Relaxed structures from a DFT study of interstitial C at the C core of the Frank partial of vacancy type in SiC (P63mc)

They can include metastable forms and reference structures, such as a clean host or a free molecule. Learned potentials proposed many of the starting structures, and made any amorphous part.

The defect in the dipole's cell (C361Si360), relaxed in r2SCAN:
721
Lattice="15.9459 -19.0004 0.0069 16.0182 19.0004 0.1043 0 0 12.3107" pbc="T T T"
Si 17.692 -13.527 0.03
C 17.71 -11.612 0.042
Si 15.936 -10.962 0.027
C 15.941 -9.07 0.036
C 14.215 -6.502 0.035
C 10.753 -3.78 0.04
Si 21.255 -10.848 0.069
C 21.255 -8.968 0.065
Si 19.475 -8.414 0.057
Si 24.803 -8.031 0.071
C 19.49 -6.531 0.068
Si 15.995 -5.93 0.056
Si 21.245 -5.853 0.075
C 16.05 -4.061 0.081
C 21.263 -3.989 0.09
Si 12.575 -3.363 0.068
Si 17.809 -3.433 0.094
C 17.882 -1.561 0.129
C 12.692 -1.529 0.13
Si 10.97 -0.903 0.148
Si 16.141 -0.937 0.126
Si 21.362 -0.909 0.141
Si 14.359 1.538 0.145
C 8.915 2.878 0.114
Si 5.306 3.077 0.062
C 14.271 3.399 0.126
C 19.477 3.423 0.14
Si 10.68 3.73 0.119
Si 21.234 3.989 0.14
Si 16.011 4.052 0.127
C 5.328 4.991 0.071
C 10.664 5.597 0.102
Si 7.094 5.786 0.087
C 21.262 5.848 0.105
C 15.994 5.927 0.111
Si 12.438 6.367 0.105
Si 17.757 6.572 0.108
C 7.118 7.685 0.077
C 12.462 8.249 0.092
C 17.763 8.466 0.091
Si 10.656 8.685 0.086
Si 15.987 9.079 0.09
C 10.666 10.567 0.071
C 10.852 0.88 0.158
C 16.105 0.928 0.152
Si 19.529 1.554 0.2
C 21.266 0.919 0.288
Si 8.887 0.989 0.259
C 8.048 -3.408 1.415
Si 6.193 0.414 1.367
C 25.254 0.463 1.356
C 16.75 -16.736 1.532
C 13.22 -14.04 1.525
Si 15.017 -13.483 1.545
C 9.724 -11.115 1.523
Si 13.282 -10.833 1.546
C 7.948 -8.411 1.503
Si 11.526 -8.179 1.537
C 11.549 -6.307 1.544
C 6.183 -5.686 1.492
Si 8.003 -5.287 1.468
C 2.654 -2.882 1.478
Si 4.494 -2.27 1.47
Si 24.231 -1.101 1.542
C 4.422 -0.309 1.493
Si 0.754 0.338 1.502
Si 27.177 0.53 1.501
C 18.592 -14.164 1.575
Si 20.369 -13.443 1.61
C 15.037 -11.568 1.561
C 20.385 -11.533 1.61
Si 18.595 -10.965 1.588
C 18.599 -9.073 1.591
C 13.275 -8.946 1.554
C 23.928 -8.734 1.611
Si 16.832 -8.447 1.58
Si 22.123 -8.286 1.606
C 16.857 -6.562 1.593
C 22.127 -6.422 1.612
Si 13.361 -5.852 1.573
Si 18.62 -5.927 1.608
Si 23.875 -5.701 1.606
C 18.66 -4.056 1.628
C 13.428 -4.003 1.601
C 23.852 -3.882 1.601
Si 15.203 -3.424 1.621
Si 20.407 -3.396 1.635
Si 9.859 -3.076 1.576
Si 25.506 -2.971 1.599
C 29.116 -2.932 1.584
C 30.872 -0.301 1.586
C 6.254 2.408 1.587
C 27.351 2.518 1.584
Si 2.62 2.915 1.551
Si 29.171 3.026 1.608
Si 7.989 3.332 1.645
Si 23.863 3.795 1.582
C 8.005 5.24 1.635
C 23.92 5.639 1.594
C 13.351 5.829 1.645
Si 25.742 5.991 1.612
Si 9.76 6.099 1.639
Si 15.109 6.531 1.646
Si 20.403 6.507 1.642
C 9.792 7.984 1.627
Si 7.979 8.39 1.617
C 15.117 8.42 1.631
C 20.411 8.389 1.624
Si 23.987 8.705 1.612
Si 13.325 8.939 1.628
Si 18.652 9.081 1.626
C 13.322 10.841 1.612
C 18.648 10.983 1.613
Si 11.515 11.301 1.608
Si 22.207 11.404 1.61
Si 16.866 11.64 1.611
C 11.504 13.217 1.597
C 16.858 13.565 1.598
Si 13.227 14.09 1.593
Si 18.659 14.189 1.597
Si 14.977 16.76 1.584
C 15.288 -1.558 1.656
C 20.497 -1.537 1.672
C 9.958 -1.236 1.722
Si 13.557 -0.93 1.658
Si 18.738 -0.933 1.671
C 13.512 0.914 1.669
C 18.684 0.931 1.724
Si 11.742 1.472 1.671
Si 16.944 1.562 1.69
C 11.639 3.296 1.654
C 16.878 3.438 1.668
C 22.077 3.359 1.684
Si 13.378 3.973 1.658
Si 18.625 4.056 1.674
C 18.627 5.932 1.65
Si 22.156 1.516 1.867
C 8.742 -0.168 1.969
C 7.328 -0.635 2.426
Si 24.468 1.273 2.84
Si 7.212 -2.538 2.893
C 14.022 -16.689 3.043
Si 8.858 -7.886 3.042
C 8.864 -6.002 3.016
Si 5.335 -4.946 3.029
C 5.37 -2.993 3.007
C 1.697 -0.308 3.037
Si 3.525 0.336 3.044
Si 15.849 -16.087 3.068
C 15.895 -14.162 3.086
Si 17.69 -13.532 3.109
Si 12.369 -13.305 3.064
C 17.708 -11.616 3.12
C 12.378 -11.396 3.08
Si 15.936 -10.963 3.105
Si 21.257 -10.853 3.148
Si 10.632 -10.591 3.065
C 15.942 -9.071 3.113
C 21.257 -8.971 3.143
C 10.608 -8.708 3.069
Si 14.187 -8.377 3.098
Si 19.477 -8.416 3.134
Si 24.804 -8.032 3.149
C 14.218 -6.502 3.11
C 19.492 -6.532 3.145
C 24.809 -6.161 3.144
Si 15.997 -5.931 3.132
Si 10.691 -5.618 3.076
Si 26.53 -5.264 3.142
C 10.757 -3.759 3.104
Si 12.584 -3.365 3.14
Si 22.999 -3.309 3.138
C 26.5 -3.335 3.137
Si 28.164 -2.331 3.118
C 23.159 -1.413 3.111
C 28.051 -0.271 3.067
Si 29.946 0.358 3.116
C 3.547 2.273 3.087
Si 5.345 2.99 3.115
C 24.682 3.09 3.102
Si 26.529 3.319 3.129
C 5.348 4.931 3.137
C 26.589 5.238 3.15
Si 23.061 6.32 3.143
C 23.068 8.19 3.149
C 10.667 10.565 3.149
Si 14.18 11.554 3.148
C 14.158 13.497 3.134
C 19.546 13.515 3.139
Si 15.943 14.194 3.135
C 15.916 16.124 3.124
Si 17.744 16.763 3.128
Si 21.246 -5.852 3.152
C 16.053 -4.062 3.155
C 21.263 -3.989 3.167
Si 17.81 -3.433 3.17
C 17.884 -1.561 3.202
C 12.727 -1.537 3.199
Si 11.022 -0.905 3.215
Si 16.143 -0.937 3.195
Si 21.362 -0.908 3.218
C 16.105 0.928 3.219
Si 14.36 1.541 3.208
C 8.957 2.847 3.194
C 14.27 3.401 3.199
C 19.476 3.423 3.217
Si 10.712 3.732 3.196
Si 21.233 3.989 3.217
Si 16.011 4.053 3.203
C 10.672 5.594 3.181
Si 7.098 5.77 3.167
C 21.261 5.848 3.183
C 15.995 5.927 3.188
Si 12.444 6.368 3.182
Si 17.757 6.572 3.186
C 7.119 7.674 3.157
C 12.463 8.249 3.17
C 17.764 8.466 3.169
Si 10.657 8.682 3.164
Si 21.317 8.952 3.16
Si 15.988 9.08 3.167
C 21.308 10.842 3.152
C 15.979 10.985 3.153
Si 19.546 11.592 3.151
C 11.044 0.89 3.265
Si 19.527 1.554 3.275
C 21.265 0.919 3.365
Si 9.243 1.002 3.359
C 25.252 0.464 4.434
Si 8.007 -5.263 4.533
C 8.05 -3.379 4.468
Si 6.277 0.329 4.453
C 16.761 -16.739 4.606
C 18.596 -14.173 4.647
C 13.219 -14.04 4.602
Si 15.014 -13.483 4.621
C 15.035 -11.568 4.637
C 9.723 -11.117 4.6
Si 13.281 -10.833 4.623
C 13.276 -8.946 4.63
C 7.947 -8.414 4.578
Si 11.527 -8.178 4.611
C 11.552 -6.303 4.613
Si 13.364 -5.854 4.647
C 6.188 -5.68 4.57
Si 9.868 -3.076 4.636
C 2.652 -2.884 4.563
Si 4.492 -2.292 4.556
Si 24.23 -1.101 4.62
C 4.481 -0.329 4.565
Si 0.778 0.336 4.577
Si 27.176 0.53 4.578
C 6.312 2.336 4.643
Si 2.634 2.905 4.623
Si 20.381 -13.473 4.674
C 20.39 -11.552 4.679
Si 18.598 -10.972 4.662
C 18.602 -9.078 4.668
C 23.93 -8.737 4.688
Si 16.835 -8.45 4.657
Si 22.125 -8.286 4.683
C 16.859 -6.564 4.67
C 22.128 -6.421 4.69
Si 18.621 -5.927 4.685
Si 23.875 -5.701 4.683
C 18.661 -4.057 4.704
C 13.436 -4.007 4.673
C 23.852 -3.882 4.679
Si 15.211 -3.426 4.696
Si 20.407 -3.396 4.712
Si 25.505 -2.97 4.677
C 29.118 -2.931 4.662
C 15.307 -1.562 4.731
C 20.498 -1.537 4.749
Si 13.583 -0.933 4.733
Si 18.739 -0.933 4.746
C 30.886 -0.3 4.661
C 27.351 2.518 4.661
Si 29.17 3.026 4.684
Si 8.019 3.307 4.721
C 11.659 3.306 4.743
C 16.876 3.437 4.746
Si 23.862 3.795 4.659
Si 13.393 3.982 4.74
C 8.014 5.218 4.709
C 23.919 5.638 4.672
C 13.358 5.834 4.725
C 18.626 5.932 4.728
Si 25.741 5.991 4.69
Si 9.765 6.093 4.717
Si 15.113 6.534 4.724
Si 20.402 6.507 4.719
C 9.793 7.979 4.705
Si 7.98 8.385 4.694
C 15.119 8.422 4.71
C 20.411 8.389 4.702
Si 23.987 8.704 4.689
Si 13.326 8.94 4.706
Si 18.653 9.082 4.706
C 13.323 10.841 4.69
C 18.648 10.983 4.694
Si 11.516 11.301 4.685
Si 22.211 11.408 4.688
Si 16.866 11.64 4.69
C 11.505 13.217 4.675
C 16.857 13.564 4.678
Si 13.228 14.091 4.671
Si 18.659 14.187 4.677
Si 14.981 16.76 4.662
C 10.051 -1.243 4.776
C 13.572 0.912 4.762
C 18.683 0.93 4.8
Si 11.837 1.491 4.78
Si 16.942 1.561 4.766
C 22.076 3.359 4.761
Si 18.624 4.056 4.751
Si 22.154 1.515 4.945
C 8.848 -0.213 4.951
C 7.521 -0.73 5.291
Si 24.467 1.273 5.918
Si 7.266 -2.509 5.983
C 14.022 -16.689 6.117
Si 15.849 -16.086 6.139
Si 12.369 -13.305 6.141
Si 10.633 -10.593 6.141
C 10.611 -8.711 6.143
Si 8.861 -7.891 6.112
C 8.871 -6.009 6.08
Si 10.696 -5.623 6.146
Si 5.35 -4.93 6.109
C 5.398 -2.963 6.091
C 1.722 -0.306 6.114
C 28.052 -0.27 6.141
Si 3.573 0.342 6.143
C 15.895 -14.162 6.159
Si 17.689 -13.531 6.178
C 17.707 -11.616 6.193
C 12.379 -11.396 6.158
Si 15.935 -10.963 6.18
Si 21.259 -10.853 6.215
C 15.943 -9.071 6.19
C 21.259 -8.971 6.216
Si 14.188 -8.378 6.174
Si 19.477 -8.416 6.211
Si 24.805 -8.031 6.225
C 14.22 -6.505 6.185
C 19.491 -6.532 6.223
C 24.809 -6.161 6.221
Si 15.999 -5.932 6.208
Si 21.245 -5.853 6.23
Si 26.531 -5.263 6.22
C 16.057 -4.064 6.231
C 21.262 -3.989 6.245
C 10.769 -3.766 6.168
Si 12.596 -3.371 6.212
Si 17.813 -3.434 6.247
Si 22.998 -3.309 6.216
C 26.5 -3.334 6.214
Si 28.164 -2.331 6.195
C 23.158 -1.413 6.19
Si 29.947 0.358 6.188
C 3.565 2.271 6.161
Si 5.37 2.952 6.196
C 24.682 3.09 6.179
Si 26.529 3.319 6.206
C 5.356 4.913 6.201
C 26.589 5.237 6.227
Si 7.102 5.758 6.239
Si 23.061 6.319 6.221
C 7.12 7.666 6.231
C 12.464 8.248 6.248
C 23.068 8.189 6.226
C 17.764 8.466 6.248
Si 10.657 8.681 6.241
Si 21.318 8.952 6.237
Si 15.988 9.08 6.246
C 10.667 10.564 6.226
C 21.31 10.842 6.228
C 15.98 10.986 6.232
Si 14.18 11.555 6.227
Si 19.551 11.597 6.229
C 14.159 13.498 6.213
C 19.556 13.525 6.218
Si 15.943 14.196 6.214
C 15.917 16.127 6.203
Si 17.746 16.767 6.208
C 17.893 -1.562 6.28
C 12.758 -1.544 6.273
Si 11.063 -0.911 6.284
Si 16.156 -0.939 6.274
Si 21.36 -0.909 6.296
C 11.07 0.887 6.326
C 16.122 0.927 6.306
Si 14.385 1.541 6.301
C 8.96 2.834 6.28
C 14.275 3.401 6.284
C 19.475 3.422 6.296
Si 10.717 3.73 6.281
Si 21.232 3.988 6.295
Si 16.015 4.054 6.284
C 10.673 5.592 6.261
C 21.261 5.847 6.261
C 15.997 5.928 6.267
Si 12.446 6.368 6.262
Si 17.758 6.572 6.265
C 21.262 0.919 6.443
Si 9.266 0.991 6.417
Si 19.524 1.552 6.354
C 8.088 -3.445 7.514
C 25.254 0.463 7.511
C 6.194 -5.684 7.647
Si 8.022 -5.301 7.604
C 2.654 -2.876 7.642
Si 4.496 -2.262 7.638
Si 0.764 0.339 7.643
C 16.756 -16.735 7.675
C 18.592 -14.163 7.715
C 13.221 -14.041 7.679
Si 15.017 -13.483 7.698
Si 20.368 -13.441 7.724
C 15.038 -11.568 7.715
C 20.384 -11.532 7.74
C 9.725 -11.117 7.678
Si 18.594 -10.964 7.734
Si 13.284 -10.834 7.701
C 18.598 -9.072 7.744
C 13.278 -8.948 7.708
C 7.95 -8.416 7.654
Si 16.832 -8.447 7.735
Si 11.529 -8.185 7.685
C 16.856 -6.561 7.749
C 11.557 -6.315 7.684
Si 13.367 -5.86 7.722
C 13.443 -4.013 7.747
Si 9.889 -3.096 7.7
C 29.117 -2.931 7.739
Si 24.23 -1.101 7.698
C 4.446 -0.301 7.714
C 30.878 -0.3 7.732
Si 27.177 0.53 7.654
C 27.352 2.518 7.738
Si 2.626 2.915 7.69
Si 23.862 3.795 7.737
C 23.919 5.638 7.75
Si 13.227 14.091 7.748
Si 14.978 16.761 7.738
C 23.929 -8.734 7.763
Si 22.124 -8.287 7.759
C 22.127 -6.422 7.767
Si 18.62 -5.927 7.763
Si 23.875 -5.701 7.76
C 18.659 -4.056 7.785
C 23.852 -3.882 7.756
Si 15.215 -3.428 7.772
Si 20.406 -3.396 7.791
Si 25.505 -2.97 7.754
C 15.322 -1.564 7.808
C 20.497 -1.538 7.829
C 10.062 -1.257 7.818
Si 13.604 -0.937 7.808
Si 18.737 -0.934 7.829
C 13.569 0.909 7.845
C 6.285 2.415 7.765
Si 29.171 3.026 7.76
Si 8.007 3.307 7.813
C 11.653 3.298 7.83
C 16.877 3.436 7.827
C 22.076 3.359 7.839
Si 13.389 3.978 7.823
Si 18.624 4.055 7.831
C 8.015 5.219 7.789
C 13.355 5.831 7.804
C 18.627 5.931 7.807
Si 25.741 5.991 7.767
Si 9.763 6.093 7.796
Si 15.112 6.533 7.803
Si 20.402 6.507 7.797
C 9.792 7.98 7.782
Si 7.98 8.39 7.767
C 15.118 8.421 7.788
C 20.412 8.389 7.78
Si 23.988 8.703 7.765
Si 13.325 8.939 7.784
Si 18.653 9.083 7.783
C 13.323 10.841 7.768
C 18.65 10.985 7.77
Si 11.516 11.301 7.762
Si 22.211 11.405 7.765
Si 16.867 11.641 7.768
C 11.505 13.217 7.752
C 16.86 13.567 7.755
Si 18.663 14.194 7.754
C 8.848 -0.209 7.927
C 18.684 0.929 7.884
Si 11.827 1.482 7.865
Si 16.944 1.56 7.854
C 7.484 -0.782 7.999
Si 22.155 1.515 8.022
Si 6.147 0.487 8.22
Si 7.269 -2.56 8.935
Si 24.469 1.273 8.995
C 14.023 -16.689 9.194
Si 15.85 -16.085 9.216
C 15.898 -14.161 9.237
Si 12.371 -13.306 9.219
C 12.381 -11.397 9.236
Si 10.635 -10.593 9.22
C 10.614 -8.712 9.222
Si 8.863 -7.9 9.192
C 8.876 -6.024 9.159
Si 10.703 -5.645 9.216
Si 5.35 -4.935 9.182
C 10.786 -3.799 9.228
C 5.405 -2.964 9.155
C 1.658 -0.303 9.192
C 28.051 -0.27 9.218
Si 3.46 0.346 9.217
C 3.53 2.3 9.234
Si 5.301 3.119 9.249
Si 17.693 -13.528 9.256
C 17.711 -11.612 9.271
Si 15.937 -10.962 9.258
Si 21.254 -10.849 9.291
C 15.941 -9.07 9.268
C 21.254 -8.968 9.294
Si 14.186 -8.377 9.254
Si 19.474 -8.414 9.289
Si 24.803 -8.031 9.303
C 14.215 -6.502 9.268
C 19.49 -6.53 9.301
C 24.808 -6.161 9.299
Si 15.995 -5.93 9.289
Si 21.244 -5.853 9.308
Si 26.53 -5.263 9.297
C 16.051 -4.061 9.315
C 21.262 -3.989 9.323
Si 12.606 -3.381 9.285
Si 17.809 -3.434 9.328
Si 22.999 -3.309 9.293
C 26.5 -3.335 9.291
Si 28.163 -2.331 9.272
C 12.779 -1.555 9.336
C 23.159 -1.414 9.267
Si 11.093 -0.934 9.32
Si 29.945 0.359 9.265
C 24.683 3.089 9.257
Si 26.53 3.319 9.284
C 5.322 5.014 9.26
C 26.59 5.237 9.305
C 10.665 5.586 9.34
Si 7.094 5.791 9.307
C 21.262 5.848 9.338
C 15.995 5.926 9.345
Si 23.062 6.32 9.299
Si 12.441 6.364 9.34
Si 17.757 6.572 9.342
C 7.118 7.687 9.303
C 12.462 8.247 9.325
C 23.069 8.191 9.304
C 17.763 8.467 9.325
Si 10.656 8.684 9.318
Si 21.318 8.951 9.315
Si 15.988 9.08 9.324
C 10.666 10.566 9.303
C 21.31 10.841 9.306
C 15.98 10.986 9.309
Si 14.18 11.554 9.304
Si 19.551 11.597 9.306
C 14.158 13.497 9.29
C 19.556 13.525 9.294
Si 15.942 14.196 9.291
C 15.912 16.125 9.282
Si 17.738 16.768 9.285
C 17.884 -1.562 9.364
Si 16.144 -0.939 9.362
Si 21.361 -0.909 9.375
C 11.033 0.862 9.399
C 16.108 0.926 9.392
Si 14.365 1.537 9.392
Si 19.528 1.553 9.434
C 8.932 2.806 9.373
C 14.271 3.398 9.365
C 19.477 3.422 9.374
Si 10.701 3.719 9.366
Si 21.233 3.989 9.373
Si 16.012 4.052 9.363
Si 9.222 0.926 9.474
C 21.265 0.919 9.522
C 8.089 -3.427 10.577
C 25.254 0.463 10.589
Si 6.009 0.755 10.617
C 7.95 -8.415 10.734
C 6.192 -5.686 10.721
Si 8.016 -5.297 10.668
C 2.661 -2.871 10.717
Si 4.506 -2.242 10.708
Si 0.744 0.34 10.733
Si 27.177 0.53 10.733
C 16.749 -16.734 10.76
C 18.592 -14.157 10.801
C 13.222 -14.041 10.757
Si 15.018 -13.483 10.776
Si 20.368 -13.433 10.828
C 15.039 -11.568 10.793
C 20.385 -11.527 10.833
C 9.725 -11.116 10.756
Si 18.594 -10.963 10.817
Si 13.283 -10.834 10.779
C 18.598 -9.071 10.823
C 13.276 -8.947 10.787
C 23.928 -8.732 10.842
Si 16.831 -8.446 10.813
Si 22.122 -8.286 10.838
Si 11.527 -8.18 10.768
C 16.855 -6.561 10.827
C 22.126 -6.421 10.845
C 11.548 -6.306 10.774
Si 13.36 -5.854 10.808
Si 18.619 -5.926 10.842
Si 23.874 -5.701 10.838
C 13.428 -4.005 10.84
C 23.852 -3.882 10.834
Si 9.919 -3.167 10.764
Si 25.505 -2.971 10.832
C 29.114 -2.932 10.817
C 10.144 -1.359 10.837
Si 24.231 -1.101 10.775
C 4.367 -0.276 10.758
C 30.867 -0.3 10.816
C 27.352 2.518 10.816
C 6.169 2.637 10.801
Si 2.618 2.923 10.779
Si 29.172 3.026 10.839
Si 23.863 3.795 10.815
C 23.92 5.639 10.827
Si 25.742 5.991 10.845
Si 7.978 8.393 10.846
Si 23.988 8.703 10.845
C 13.322 10.841 10.845
C 18.65 10.985 10.847
Si 11.515 11.301 10.84
Si 22.21 11.403 10.842
Si 16.867 11.642 10.845
C 11.504 13.217 10.83
C 16.861 13.568 10.832
Si 13.226 14.09 10.826
Si 18.664 14.197 10.83
Si 14.974 16.76 10.817
C 18.659 -4.056 10.863
Si 15.204 -3.425 10.857
Si 20.406 -3.396 10.869
C 15.291 -1.56 10.898
C 20.496 -1.537 10.907
Si 13.56 -0.936 10.904
Si 18.737 -0.933 10.908
C 8.937 -0.515 10.897
C 13.52 0.909 10.931
Si 16.944 1.561 10.931
C 11.642 3.291 10.906
Si 7.968 3.36 10.88
C 16.879 3.437 10.904
C 22.077 3.359 10.917
Si 13.378 3.972 10.899
Si 18.625 4.056 10.908
C 8.004 5.257 10.854
C 13.351 5.828 10.881
C 18.627 5.932 10.884
Si 9.757 6.105 10.871
Si 15.109 6.531 10.88
Si 20.403 6.507 10.875
C 9.792 7.988 10.858
C 15.117 8.42 10.865
C 20.411 8.389 10.857
Si 13.324 8.939 10.861
Si 18.653 9.082 10.86
C 18.685 0.93 10.961
Si 11.754 1.467 10.959
Si 22.157 1.516 11.1
C 7.825 -0.873 11.651
Si 7.327 -2.671 12.116
C 7.089 0.334 12.051
Si 24.469 1.273 12.072
C 8.859 -6.001 12.247
C 5.423 -2.958 12.23
C 14.021 -16.689 12.275
Si 15.847 -16.085 12.299
C 15.897 -14.161 12.318
Si 12.371 -13.305 12.297
C 12.38 -11.396 12.314
Si 10.633 -10.59 12.298
C 10.609 -8.707 12.302
Si 14.186 -8.377 12.333
Si 8.857 -7.888 12.273
Si 10.69 -5.631 12.317
Si 5.348 -4.94 12.256
C 23.159 -1.414 12.345
C 1.663 -0.303 12.275
C 28.049 -0.271 12.299
Si 3.477 0.347 12.294
Si 29.941 0.358 12.348
C 3.528 2.294 12.325
C 24.683 3.09 12.334
C 24.808 -6.161 12.377
Si 26.53 -5.264 12.375
Si 22.999 -3.309 12.371
C 26.5 -3.335 12.369
Si 28.162 -2.332 12.351
Si 26.53 3.319 12.362
C 26.59 5.238 12.383
Si 23.062 6.32 12.377
C 23.069 8.191 12.383
Si 21.317 8.951 12.392
C 21.309 10.841 12.383
C 15.979 10.985 12.386
Si 14.18 11.554 12.381
Si 19.55 11.596 12.383
C 14.158 13.497 12.367
C 19.555 13.525 12.37
Si 15.942 14.195 12.368
C 15.912 16.125 12.357
Si 17.737 16.769 12.361
